First-principles data

Formula, Case, Theory, Remark, Result
wurtzite GaN with Be on 25% of the cation sites and Sn on 25% of the cation sites, "stress-free, one quasi-random Ga24Be12Sn12N48 cell, single domain", r2SCAN+rVV10, this method missed its lab check, "piezoelectric strain constant d33 4.6 pm/V; piezoelectric strain constant d31 -2.2 pm/V; piezoelectric strain constant d15 -2.7 pm/V; film piezoelectric modulus d33,f under substrate clamping, along c 3.33 pm/V"
polar orthorhombic Hf0.5Zr0.5O2 (space group Pca2_1) with 6.25% of the cations replaced by V and 3.12% of the anions replaced by N, "stress-free, one Hf15Zr15V2O62N2 SQS, monodomain, 1 = long axis, 3 = polarization direction with fluorite as the nonpolar reference", DFT (LDA), not checked against measurements; functionals disagree widely, "piezoelectric strain constant d33 -7.3 pm/V; film piezoelectric modulus d33,f under substrate clamping, along c -10.46 pm/V"